HSE run on an As vacancy with added H near the interface of Al2O3 on Ga-terminated GaAs(001), 1.7 Å into the GaAs from interface 1, the upper cation-terminated (001) face of GaAs against Al2O3 (remark: one site in one model; includes a wider rearrangement of the stack; the passivant doesn't stay bonded at the defect; its depth differs with its charge; not checked against measurements) finished: binding energy (positive if bound) relative to interstitial H 8.1 Å into the GaAs (Fermi level at the VBM of GaAs) = 1.43 eV, binding energy (positive if bound) relative to interstitial H 8.1 Å into the GaAs (Fermi level at mid-gap of GaAs) = 1.97 eV, binding energy (positive if bound) relative to interstitial H 8.1 Å into the GaAs (Fermi level at the CBM of GaAs) = 1.65 eV